formula & space group & method & magnetic moment [μB/atom] \\
\hline
CsMgUSe$_3$ (cesium magnesium uranium selenide) & #11 & r2SCAN+rVV10 & 0.50 \\
CuNb$_2$O$_6$ (copper niobium oxide) & #2 & r2SCAN+U & 0.00 \\
K$_3$MoF$_7$ (potassium molybdenum fluoride) & #8 & r2SCAN+U & 0.18 \\
SrCaMnWO6 & F-43m & r2SCAN+U & 0.00 \\
VP$_2$O$_7$ & #4 & r2SCAN+U & 0.10 \\
KMn(HCO$_2$)$_3$ & #15 & r2SCAN+U & 0.00 \\
RbAgCoCl4 & P21/m & r2SCAN+U+rVV10 & 0.00 \\
intermetallic ZrCr$_2$Al$_4$ & #139 & r2SCAN & 0.00 \\
RbBiMnTe$_3$ (rubidium bismuth manganese telluride) & #11 & r2SCAN+rVV10 & 0.00 \\
CuH4P2O6 & P21/c & r2SCAN & 0.00 \\
Ra2CdNpO6 & Fm-3m & r2SCAN & 0.00 \\
Na3NpCl6 & R-3 & r2SCAN+rVV10 & 0.40 \\
Cu$_4$MgGa$_2$Al$_2$O$_4$(AsO$_4$)$_4$ & #1 & r2SCAN & 0.06 \\
GdTaC$_2$ (gadolinium tantalum carbide) & #166 & r2SCAN & 0.00 \\
V$_8$AlGe$_2$ (vanadium aluminum germanide) & #12 & r2SCAN & 0.00 \\
intermetallic Ba$_4$AuZn$_2$ & #63 & r2SCAN & 0.03 \\
intermetallic La$_2$ScSn$_2$ & #127 & r2SCAN & 0.11 \\
NiTcCl$_6$ (nickel technetium chloride) & #162 & r2SCAN+U+rVV10 & 0.00 \\
TiNiGe$_2$ (titanium nickel germanide) & #129 & r2SCAN & 0.14 \\
ThNp$_2$F$_{11}$ (thorium neptunium fluoride) & #72 & r2SCAN+U & 0.50 \\
Tl$_3$La$_2$PuTe$_6$ (thallium lanthanum plutonium telluride) & #12 & r2SCAN+rVV10 & 0.00 \\
KTl$_2$Co$_2$F$_7$ (potassium thallium cobalt fluoride) & #5 & r2SCAN+U & 0.00 \\
intermetallic Mn$_2$Pd$_6$Cu & #69 & r2SCAN & 0.00 \\
Y$_3$Co$_4$Si$_4$ (yttrium cobalt silicide) & #71 & r2SCAN & 0.14 \\